DFT results

Calculations on calcite-type GaBO3 [R-3c] with r²SCAN+rVV10 yield an E_form of -2.40 eV/atom.

Calculations on RbTiO2F [Pmm2] with r²SCAN yield an E_form of -3.07 eV/atom.

With r²SCAN+rVV10, we obtain for triclinic C6H16P2O4 [P-1] an E_form of -0.38 eV/atom.

With r²SCAN, we obtain for La2Pt2Sb [C2/c] an E_form of -1.20 eV/atom.

Calculations on Na4NH2(NH2) [P1] with r²SCAN yield an E_form of -0.27 eV/atom.

Calculations on orthorhombic Cs2Se5 [P212121] (no spin) with r²SCAN+rVV10 yield an E_form of -0.72 eV/atom.

Calculations on orthorhombic Mn3Ni3SbAs2 [Imm2] with r²SCAN yield an E_form of -0.39 eV/atom.

With r²SCAN+rVV10, we obtain for monoclinic Cs2Ag2F9 [C2/m] an E_form of -1.76 eV/atom.

Calculations on monoclinic Fe2VO4F2 [P21] with r²SCAN+U yield an E_form of -2.21 eV/atom.

With r²SCAN+rVV10, we obtain for orthorhombic Cu2ZnTe3 [Imm2] an E_form of -0.17 eV/atom.

With r²SCAN+U, we obtain for monoclinic Sr4Co2O7 [C2/m] an E_form of -2.36 eV/atom.

With r²SCAN, we obtain for orthorhombic TiW2Ni2Ir5 [Amm2] an E_form of -0.38 eV/atom.

With r²SCAN, we obtain for CsP2O4N [Pmn21] an E_form of -2.01 eV/atom.

Calculations on Sr2Cu2O5 [P2/m] with GGA-PBEsol yield an E_form of -1.60 eV/atom.

Calculations on triclinic FeVO4 [P-1] with r²SCAN+U yield an E_form of -2.07 eV/atom. As measured, it has a formation enthalpy of -277.72 kcal/mol (298 K).

With r²SCAN, we obtain for orthorhombic LiCaF3 [Cmcm] an E_form of -3.75 eV/atom.

Calculations on MgZrIrGa [F-43m] with r²SCAN yield an E_form of -0.64 eV/atom.

Calculations on La3FeSb6 [C2] with r²SCAN yield an E_form of -0.89 eV/atom.

With r²SCAN, we obtain for orthorhombic YMnAl [Imma] an E_form of -0.38 eV/atom.

With GGA-PBE, we obtain for rhombohedral KBiTe2 [R-3m] an E_form of -0.63 eV/atom.

Calculations on Ta5Nb5B7C3 [Amm2] with GGA-PBE yield an E_form of -0.72 eV/atom.

Calculations on orthorhombic ZrZn2Al2 [Cmmm] with r²SCAN yield an E_form of -0.38 eV/atom.

With r²SCAN, we obtain for hexagonal CoNi2Ge3 [P63/mmc] an E_form of -0.16 eV/atom.

With r²SCAN, we obtain for Cu3Ge4TcO12 [R-3] an E_form of -1.31 eV/atom.

With r²SCAN, we obtain for orthorhombic Mn3NiZnB4 [Imm2] an E_form of -0.30 eV/atom.

Calculations on orthorhombic PtRh2O4 [Pmn21] with r²SCAN yield an E_form of -0.64 eV/atom.

With HSEsol, we obtain for orthorhombic BaLaLuO4 [Pnma] an E_form of -3.37 eV/atom.

With GGA-PBE, we obtain for NiAs-type ZrTe [P63/mmc] an E_form of -0.85 eV/atom.

With GGA-PBEsol, we obtain for orthorhombic KAg(CO3)F [Pmc21] an E_form of -1.45 eV/atom.

Calculations on trigonal Ac2O3 [P-3m1] with GGA-PBE yield an E_form of -3.30 eV/atom.

Calculations on monoclinic Ir2TeI4 [Cm] with r²SCAN+D3 yield an E_form of -0.19 eV/atom.

Calculations on Zr2WNi9 [P-4m2] with r²SCAN yield an E_form of -0.22 eV/atom.